First-principles data

HSE06 gives a B-for-C substitution (B$_{C}$) in rhombohedral CrRbC$_{2}$O$_{6}$ (space group No. 148) (1 in 8) a substitution energy of -0.75 eV. r²SCAN gives an I-for-Se substitution (I$_{Se}$) (site 1 of 2) in orthorhombic CdBeSe$_{2}$ (space group No. 33) (1 in 16) (remark: doubtful: a missing or small moment may come from starting with too little spin, or none) a calculated largest energy gap near the Fermi level of 2.124 eV and a calculated occupied-unoccupied gap of 0.000 eV. mTASK gives rhombohedral CuPdBaSi (space group No. 160) a DOS near E$_{F}$ (about ±0.4 eV) of 0.337 states/eV per atom. WC predicts that tetragonal ScNdGe (space group No. 139) has a magnetic moment per atom of 1.34 μ_B/atom. HSE06 predicts that tetragonal Pd$_{3}$SrSi (space group No. 129) has a DOS near E$_{F}$ (about ±0.4 eV) of 0.294 states/eV per atom. r²SCAN predicts that a (101) slab of tetragonal BiLu$_{2}$O$_{2}$ (space group No. 139) (7.2 Å film) has a surface energy γ of 1.06 J/m^2. r²SCAN gives Zn substituting for Cu in CuInTe2 (space group I-42d) (1 in 8) a unit-cell edge length a of 6.277 Å, a unit-cell parameter c of 12.52 Å, a mean dopant-site bond length (CN = 4) of 2.668 Å and a volume change per atom of 1.671 %. mBEEF gives a (001) slab of monoclinic SnCsCl$_{3}$ (space group No. 14) (23.0 Å film) (remark: doubtful: it includes the strain energy of another functional's geometry) a surface energy γ of 0.05 J/m^2. PBEsol predicts that MgZn2-type Re$_{2}$Zr has a DOS near E$_{F}$ (about ±0.4 eV) of 0.939 states/eV per atom. r²SCAN predicts that orthorhombic AlIn$_{4}$AsSb$_{4}$ (space group No. 44) (remark: doubtful: the gap is so narrow that the bands may be inverted) has an electron band mass of 0.02 m₀. PBEsol gives monoclinic Cu$_{2}$Ca$_{4}$SO$_{5}$ (space group No. 12) (remark: doubtful: the cell and its end members may not have kept one structure) a mixing enthalpy with respect to Immm Ca$_{2}$CuO$_{3}$ and Immm Ca$_{2}$CuS$_{3}$ of 60.91 meV/atom. HSE06 gives a (110) film of CaYPt2 (about 10 Å thick (on the ordered crystal's own axes), with Ba for the outermost Ca) a calculated energy band gap of 0.00 eV. HSEsol predicts that a neutral Al-site vacancy (V$_{Al}$) in triclinic AlGa$_{3}$La$_{3}$ (space group No. 2) (28-atom cell) has a DOS near E$_{F}$ (about ±0.4 eV) of 0.578 states/eV per atom. r²SCAN gives a Bi-for-Te substitution (Bi$_{Te}$) in tetragonal K$_{2}$RbTeH (space group No. 123) (1 in 8) a unit-cell edge length a of 5.418 Å, a unit-cell parameter c of 5.544 Å, a mean dopant-site bond length (CN = 12) of 3.908 Å and a volume change per atom of 1.167 %. PBEsol predicts that neutral B at an interstitial site (B$_{i}$) in trigonal Ta$_{3}$Ba$_{2}$NaO$_{9}$ (space group No. 164) (30-atom cell) has a DOS near E$_{F}$ (about ±0.4 eV) of 0.191 states/eV per atom. PBEsol gives a (001) slab of tetragonal Co$_{8}$Mn (space group No. 139) (5.2 Å film) a magnetic moment per atom of 1.96 μ_B/atom.